DFT results

stishovite (SiO2) [P42/mnm], (001) surface, 6.7 Å film / LDA / electron affinity 4.62 eV; vs experimental value: SiO2 (amorphous): electron affinity = 0.9 eV (300 K, approximate)